GGA-PBEsol run on TlInSe, (100)-oriented film, thickness t ≈ 11 Å (ordered-cell indices), Ag substitution at the outermost Tl sites finished: CBM depth below vacuum = 3.9 eV
r²SCAN+rVV10 run on PbGeTeO6 (P312), (11-20) surface, 10.2 Å film finished: CBM depth below vacuum = 4.6 eV
r²SCAN+rVV10 run on BaCoTe2O8 (No. 12), (100) surface, 12.7-Å-thick slab finished: CBM depth below vacuum = 5.0 eV
LDA run on NbTeSeI2 (C2/m), sheet, 1 layer finished: CBM depth below vacuum = 3.8 eV
rev-vdW-DF2 run on InSbO3 (No. 148), isolated sheet, 3-layer finished: CBM depth below vacuum = 2.6 eV
GGA-PBEsol run on MgTi3O6 (No. 148), (11-20) surface, 7.7-Å-thick slab finished: CBM depth below vacuum = 3.9 eV
optB88-vdW run on TlPS3 (Immm), (110) surface, 10.2 Å film finished: CBM depth below vacuum = 4.0 eV
GGA-PBEsol run on In2S3 (R-3c), (10-10) surface, 7.6 Å film finished: CBM depth below vacuum = 4.8 eV
r²SCAN run on Mg2CdZn2Se5 (No. 160), (11-20) surface, 6.2-Å-thick slab finished: CBM depth below vacuum = 3.5 eV
MGGAC run on CuC2NH2Br, Te_Br in a sheet, dopant: Te, 25% (remark: doubtful) finished: CBM depth below vacuum = 4.3 eV
HSE run on RbScO2 (No. 122), (110) surface, 8.4-Å-thick slab finished: CBM depth below vacuum = 1.2 eV
GGA-PBEsol run on Sc2Zr2O7 (C2/m), (110) surface, 5.3 Å film finished: CBM depth below vacuum = 3.0 eV
rVV10 run on ordered NiSe0.5S1.5 (No. 164), isolated sheet, 1-layer finished: CBM depth below vacuum = 5.3 eV
TASK run on InAlSe3 (No. 160), isolated sheet, 2-layer (remark: doubtful) finished: CBM depth below vacuum = 6.3 eV
HISS run on Pb3CdSeTe3 (No. 38), (010) surface, 17.6-Å-thick slab finished: CBM depth below vacuum = 3.7 eV
GGA-PBEsol run on MgHgZnS3 (No. 44), (010) surface, 6.0-Å-thick slab finished: CBM depth below vacuum = 4.0 eV
HSE run on MgBeCd2Te4 (Cm), (010) surface, 11.0 Å film finished: CBM depth below vacuum = 3.3 eV
r²SCAN+D3(BJ) run on ScZrTaO6 (No. 102), (100) surface, 7.2-Å-thick slab finished: CBM depth below vacuum = 4.0 eV
GGA-PBEsol run on HgZnSSe (R3m), (11-20) surface, 6.0 Å film finished: CBM depth below vacuum = 4.3 eV
HISS run on Ge5Si (No. 11), (010) surface, hydrogen-terminated film, 4.0 Å thick finished: CBM depth below vacuum = 2.5 eV
HISS run on AsP (No. 156), isolated sheet, 2-layer (remark: doubtful: this k-mesh is coarse for a metal) finished: CBM depth below vacuum = 4.6 eV
GGA-PBEsol run on Na3Sr2CaSb2Bi (Amm2), (010) surface, 13.9 Å film finished: CBM depth below vacuum = 2.3 eV
r²SCAN+D3(BJ)-ATM run on ordered ZnS0.75Te0.25 (No. 160), (11-20) surface, 9.8-Å-thick slab finished: CBM depth below vacuum = 3.4 eV
r²SCAN+rVV10 run on Sn3Pt2S10 (C2/m), sheet, 2 layers finished: CBM depth below vacuum = 4.9 eV